Simulation summary

PBEsol against the same structure gives ZrOS (R-3m, No. 166) (compare: structure) an energy in PBEsol above the lower structure in its try's report of 74 meV per atom.

PBEsol against the same structure predicts that LuSr2SbO6 (Fm-3m, No. 225) (compare: structure) has an energy in PBEsol above the lower structure in its try's report of 45 meV per atom.

PBEsol against the same structure predicts that Li2HfO3 (C2/c) (compare: structure) has an energy in PBEsol above the lower structure in its try's report of -6 meV per atom.

PBEsol against the same structure gives PdBi2 (I4/mmm) (compare: structure) an energy in PBEsol above the lower structure in its try's report of 42 meV per atom.

PBEsol against the same structure predicts that Ca2PtAu (Fm-3m) (compare: structure) has an energy in PBEsol above the lower structure in its try's report of 29 meV per atom.

PBEsol against the same structure gives LiLuO2 (P21/c) (compare: structure) an energy in PBEsol above the lower structure in its try's report of 37 meV per atom.

PBEsol against the same structure predicts that CrAsO4 (I41md) (compare: structure) has an energy in PBEsol above the lower structure in its try's report of -50 meV per atom.

PBEsol against the same structure predicts that BeLi2H4 (R-3, No. 148) (compare: structure) has an energy in PBEsol above the lower structure in its try's report of 52 meV per atom.